DFT results

According to PET-OMAD-S (machine-learned potential), Ba₆Sr₂CaZn₃ (No. 35) has a Hill-averaged shear modulus G_H of 10.21 GPa, a Hill-averaged Young's modulus of 24.28 GPa, a highest Gamma-point phonon wavenumber of the calculated cell of 128.7 1/cm, a Ba₂SrZn–Ba₂CaZn mixing energy (P4mm endmembers as reference) of 1.720 meV atom⁻¹, a Poisson's ratio (Voigt–Reuss–Hill average) of 0.189 and a longitudinal sound velocity v_l (polycrystalline) of 2.543 km s⁻¹.